Calculated properties

When LaAg3Al in #107 is calculated with r²SCAN, the plasma frequency is 4.87 eV, the rms Fermi velocity is 5.41 ×10⁵ m/s, the resistivity times mean free path is 12.1 ×10⁻¹⁶ Ω m², the lowest plasma frequency is 4.87 eV, the highest plasma frequency is 4.88 eV and the resistivity times mean free path along best axis is 11.2 ×10⁻¹⁶ Ω m².
When La2Ni7Al12 in P-6 is calculated with r²SCAN, the plasma frequency is 2.95 eV, the rms Fermi velocity is 4.06 ×10⁵ m/s, the resistivity times mean free path is 23.8 ×10⁻¹⁶ Ω m², the lowest plasma frequency is 1.80 eV, the highest plasma frequency is 4.43 eV and the resistivity times mean free path along best axis is 11.1 ×10⁻¹⁶ Ω m².
When Y2MgN in #194 is calculated with r²SCAN, the plasma frequency is 2.65 eV, the rms Fermi velocity is 3.95 ×10⁵ m/s, the resistivity times mean free path is 28.5 ×10⁻¹⁶ Ω m², the lowest plasma frequency is 0.62 eV, the highest plasma frequency is 3.21 eV and the resistivity times mean free path along best axis is 19.4 ×10⁻¹⁶ Ω m².
We ran r²SCAN on RhPd4Al5 in #123 and found that its plasma frequency is 6.55 eV, its rms Fermi velocity is 8.32 ×10⁵ m/s, its resistivity times mean free path is 10.4 ×10⁻¹⁶ Ω m², its lowest plasma frequency is 6.43 eV, its highest plasma frequency is 6.61 eV and its resistivity times mean free path along best axis is 10.1 ×10⁻¹⁶ Ω m².
When Ba2Pd4AgIn3 in P-4m2 is calculated with r²SCAN, the plasma frequency is 4.13 eV, the rms Fermi velocity is 5.67 ×10⁵ m/s, the resistivity times mean free path is 17.4 ×10⁻¹⁶ Ω m², the lowest plasma frequency is 3.12 eV, the highest plasma frequency is 4.56 eV and the resistivity times mean free path along best axis is 14.6 ×10⁻¹⁶ Ω m².
We ran r²SCAN on La5Ag in #8 and found that its plasma frequency is 2.43 eV, its rms Fermi velocity is 2.61 ×10⁵ m/s, its resistivity times mean free path is 23.6 ×10⁻¹⁶ Ω m², its lowest plasma frequency is 2.17 eV, its highest plasma frequency is 2.59 eV and its resistivity times mean free path along best axis is 21.1 ×10⁻¹⁶ Ω m².
When La3Au4In4 in Immm is calculated with r²SCAN, the plasma frequency is 3.19 eV, the rms Fermi velocity is 3.91 ×10⁵ m/s, the resistivity times mean free path is 20.8 ×10⁻¹⁶ Ω m², the lowest plasma frequency is 2.62 eV, the highest plasma frequency is 4.00 eV and the resistivity times mean free path along best axis is 13.3 ×10⁻¹⁶ Ω m².
We ran r²SCAN on Ba3Ag4Au4 in #71 and found that its plasma frequency is 3.52 eV, its rms Fermi velocity is 6.49 ×10⁵ m/s, its resistivity times mean free path is 27.3 ×10⁻¹⁶ Ω m², its lowest plasma frequency is 2.70 eV, its highest plasma frequency is 3.96 eV and its resistivity times mean free path along best axis is 21.8 ×10⁻¹⁶ Ω m².
We ran r²SCAN on Ni2IrSe4 in Imma and found that its plasma frequency is 2.52 eV, its rms Fermi velocity is 2.83 ×10⁵ m/s, its resistivity times mean free path is 24.0 ×10⁻¹⁶ Ω m², its lowest plasma frequency is 2.19 eV, its highest plasma frequency is 3.02 eV and its resistivity times mean free path along best axis is 16.7 ×10⁻¹⁶ Ω m².
When Y2Ni4ZnP3 in #115 is calculated with r²SCAN, the plasma frequency is 4.22 eV, the rms Fermi velocity is 4.84 ×10⁵ m/s, the resistivity times mean free path is 13.7 ×10⁻¹⁶ Ω m², the lowest plasma frequency is 3.65 eV, the highest plasma frequency is 4.48 eV and the resistivity times mean free path along best axis is 11.9 ×10⁻¹⁶ Ω m².
When Y4Al in #87 is calculated with r²SCAN, the plasma frequency is 1.96 eV, the rms Fermi velocity is 2.39 ×10⁵ m/s, the resistivity times mean free path is 32.8 ×10⁻¹⁶ Ω m², the lowest plasma frequency is 1.64 eV, the highest plasma frequency is 2.48 eV and the resistivity times mean free path along best axis is 21.0 ×10⁻¹⁶ Ω m².
We ran r²SCAN+rVV10 on La4RuTe3 in #13 and found that its plasma frequency is 0.87 eV, its rms Fermi velocity is 2.00 ×10⁵ m/s, its resistivity times mean free path is 141 ×10⁻¹⁶ Ω m², its lowest plasma frequency is 0.66 eV, its highest plasma frequency is 1.17 eV and its resistivity times mean free path along best axis is 81.6 ×10⁻¹⁶ Ω m².
We ran r²SCAN on Sc4Ni3Al16 in P4/mmm and found that its plasma frequency is 3.04 eV, its rms Fermi velocity is 4.75 ×10⁵ m/s, its resistivity times mean free path is 27.5 ×10⁻¹⁶ Ω m², its lowest plasma frequency is 2.04 eV, its highest plasma frequency is 3.43 eV and its resistivity times mean free path along best axis is 22.3 ×10⁻¹⁶ Ω m².
When SrIr2Si2 in #129 is calculated with r²SCAN, the plasma frequency is 4.12 eV, the rms Fermi velocity is 5.32 ×10⁵ m/s, the resistivity times mean free path is 16.3 ×10⁻¹⁶ Ω m², the lowest plasma frequency is 2.05 eV, the highest plasma frequency is 4.83 eV and the resistivity times mean free path along best axis is 12.0 ×10⁻¹⁶ Ω m².
When Ca3Zn9Si2 in Immm is calculated with r²SCAN, the plasma frequency is 4.45 eV, the rms Fermi velocity is 6.08 ×10⁵ m/s, the resistivity times mean free path is 16.1 ×10⁻¹⁶ Ω m², the lowest plasma frequency is 3.73 eV, the highest plasma frequency is 5.59 eV and the resistivity times mean free path along best axis is 10.5 ×10⁻¹⁶ Ω m².
We ran r²SCAN on LaZn2AlGe in P4/nmm and found that its plasma frequency is 3.20 eV, its rms Fermi velocity is 6.01 ×10⁵ m/s, its resistivity times mean free path is 31.6 ×10⁻¹⁶ Ω m², its lowest plasma frequency is 2.68 eV, its highest plasma frequency is 3.43 eV and its resistivity times mean free path along best axis is 29.6 ×10⁻¹⁶ Ω m².